Simulation summary

1. CsICl6 in R-3m, no. 166: mBEEF calculated smallest direct gap 2.675 eV
2. MgI2 in P3m1, sheet, 2 layers: optB86b-vdW calculated smallest direct gap 3.925 eV
3. SrMgZn2Ge2 in P-3m1, (11-20) surface, 8.6 Å film: DFT-HSE06 calculated smallest direct gap 0.503 eV
4. CdInSbSe, (11-20) surface slab, film thickness ~9 Å, plane indexed on the ordered lattice, Bi replacing the outermost Sb atoms: DFT-r2SCAN calculated smallest direct gap 1.387 eV